Ag2Mg(SeO3)2 [C2/m]; r2SCAN meta-GGA; hole eff. mass (9° from c) 0.72 m0; hole effective mass mh* at 9° from the (100) normal 2.9 m0; mh* along b 8.2 m0